First-principles data

- SrLa₂TiO₆ [C2/m]: PBEsol minimum optical phonon frequency ω_min at the Γ point (imaginary modes negative) -52.73 cm⁻¹
- ScZn2 [P6/mmm], -3% biaxial strain in the (0001) plane, other dimensions held: HSE06 minimum optical phonon frequency ω_min at the Γ point (imaginary modes negative) 117.7 cm⁻¹
- Cd₈S₆SeTe [R3m], -2% uniaxial strain parallel to [0001]: PBEsol minimum optical phonon frequency ω_min at the Γ point (imaginary modes negative) 16.49 cm⁻¹
- WSe₃ (tungsten triselenide) [Im-3], (001)-plane biaxial strain: -1%: GFN1-xTB (tight binding) minimum optical phonon frequency ω_min at the Γ point (imaginary modes negative) 103.4 cm⁻¹
- chalcopyrite copper gallium selenide: optB88-vdW minimum optical phonon frequency ω_min at the Γ point (imaginary modes negative) 45.06 cm⁻¹
- PtPbF₆ [R-3]: PBEsol minimum optical phonon frequency ω_min at the Γ point (imaginary modes negative) 85.11 cm⁻¹
- ScRhFeCd [F-43m]: r²SCAN (remark: doubtful: the run may have ended in a false, metastable or unconverged electronic or spin state) minimum optical phonon frequency ω_min at the Γ point (imaginary modes negative) 83.18 cm⁻¹
- CdZnGe₂Sb₄ [I-4]: PBEsol minimum optical phonon frequency ω_min at the Γ point (imaginary modes negative) 38.68 cm⁻¹
- Al₇As₅Sb₂ [R3m], at 3 GPa: PBEsol minimum optical phonon frequency ω_min at the Γ point (imaginary modes negative) 31.82 cm⁻¹
- SrZnAsH [P3m1]: MACE-MPA-0+D3(BJ) (machine-learned potential) minimum optical phonon frequency ω_min at the Γ point (imaginary modes negative) 124.1 cm⁻¹
- SrCaCu₂As₂ [P-3m1]: r²SCAN minimum optical phonon frequency ω_min at the Γ point (imaginary modes negative) 81.65 cm⁻¹
- Ag2Au [I4/mmm], +3% biaxial strain in the (001) plane, other dimensions held: HSE06 minimum optical phonon frequency ω_min at the Γ point (imaginary modes negative) 69.35 cm⁻¹
- Ag₂Cu₂TiSe₄ [I-42m], in the Ag₂Cu₂TiS₄ lattice: PBEsol minimum optical phonon frequency ω_min at the Γ point (imaginary modes negative) 16.36 cm⁻¹
- Ga4AlP5 [R3m]: PET-MAD-S 1.6+D3(BJ) (machine-learned potential) minimum optical phonon frequency ω_min at the Γ point (imaginary modes negative) 56.42 cm⁻¹, κ_l,avg (300 K) 56.20 W/(m K), lattice contribution to the thermal conductivity normal to the c axis at room temperature 64.20 W/(m K), isotopically pure lattice thermal conductivity κ_pure at room temperature, averaged over x, y and z 58.77 W/(m K)
- Cd₂HgZnSe₄ [Cm]: PBEsol minimum optical phonon frequency ω_min at the Γ point (imaginary modes negative) 24.00 cm⁻¹
- MgAg₂SnS₄ [P-42m]: HSE06 minimum optical phonon frequency ω_min at the Γ point (imaginary modes negative) 35.00 cm⁻¹
- CrB-type vanadium monoboride [Cmcm], -0.8% uniaxial strain parallel to [010]: HISS minimum optical phonon frequency ω_min at the Γ point (imaginary modes negative) 250.9 cm⁻¹
- Ga₅NAs₄ [Imm2]: PBEsol minimum optical phonon frequency ω_min at the Γ point (imaginary modes negative) 60.89 cm⁻¹
- RuPt5 [Cmmm]: MACE-MPA-0 (machine-learned potential) minimum optical phonon frequency ω_min at the Γ point (imaginary modes negative) 94.87 cm⁻¹
- CsLiCu₂Br₄ [I222], ε = +1% along [100], all other strain components zero: PBEsol minimum optical phonon frequency ω_min at the Γ point (imaginary modes negative) 16.24 cm⁻¹, average high-frequency dielectric constant 3.319, polarization-averaged long-wavelength refractive index 1.822
- Ag₂AuIn [P4/mmm]: rev-vdW-DF2 minimum optical phonon frequency ω_min at the Γ point (imaginary modes negative) 70.42 cm⁻¹
- RbKAuP [Ama2]: PBEsol minimum optical phonon frequency ω_min at the Γ point (imaginary modes negative) 45.42 cm⁻¹
- Hf2SnS2Se4 [P3m1], -2% uniaxial strain along [11-20]: HSE06+D3(BJ) minimum optical phonon frequency ω_min at the Γ point (imaginary modes negative) 22.36 cm⁻¹
- ordered Ca₂Sb₀.₅As₀.₅ [P4/mmm]: PET-OMat-S (machine-learned potential) minimum optical phonon frequency ω_min at the Γ point (imaginary modes negative) 93.59 cm⁻¹
- Mg₃HgS₂Se₂ [R3m], in the Cd₃HgS₂Se₂ lattice: PBEsol minimum optical phonon frequency ω_min at the Γ point (imaginary modes negative) 29.63 cm⁻¹
- Ga₃AlAsSb₃ [Pmm2], (100)-plane biaxial strain: -1.2%: SevenNet-0 (machine-learned potential) minimum optical phonon frequency ω_min at the Γ point (imaginary modes negative) 53.02 cm⁻¹
- wurtzite BeS [P63mc], at 1.5 GPa: HSEsol minimum optical phonon frequency ω_min at the Γ point (imaginary modes negative) 162.6 cm⁻¹
- Cd₅SSeTe₃ [R3m], -0.8% uniaxial strain parallel to [0001]: Stillinger-Weber (force field) minimum optical phonon frequency ω_min at the Γ point (imaginary modes negative) 33.44 cm⁻¹
- Mg₄AuAl [I422]: EAM (force field) (remark: doubtful: it relaxed to a cell whose proportions differ from the given one's by over 8%) minimum optical phonon frequency ω_min at the Γ point (imaginary modes negative) 77.96 cm⁻¹
- MgSO₄ (magnesium sulphate) [I-4]: r²SCAN minimum optical phonon frequency ω_min at the Γ point (imaginary modes negative) 89.14 cm⁻¹
- SrCa₂O₃ [Immm]: r²SCAN minimum optical phonon frequency ω_min at the Γ point (imaginary modes negative) -190.9 cm⁻¹, average high-frequency dielectric constant 3.525, polarization-averaged long-wavelength refractive index 1.878
- AlSbO₄ (aluminum antimonate) [P3₁21]: r²SCAN minimum optical phonon frequency ω_min at the Γ point (imaginary modes negative) 31.87 cm⁻¹, average high-frequency dielectric constant 2.795, polarization-averaged long-wavelength refractive index 1.672, optical birefringence (extraordinary minus ordinary) 0.020